With optB88-vdW, we obtain for Rh on the Ti site in C15 TiCr2 (1 in every 8 substituted) (remark: doubtful: it includes the strain energy of another functional's geometry) a substitution energy of 0.54 eV. Calculations on Cd substituting for Zn in Mo3Zn (space group Pm-3n) (1 in 8) with r²SCAN yield a substitution energy of 1.35 eV. With PET-OMat-S (machine-learned potential), we obtain for Hg on the Al site (next to 10 Al) in LaMnAl11 (space group P-1) (1 in every 22 substituted) a substitution energy of 0.70 eV. Calculations on Zn on the Ga site in AgCuGa (space group P-6m2) (1 in every 12 substituted) with HSE (remark: doubtful: it includes the strain energy of another functional's geometry) yield a substitution energy of -0.29 eV.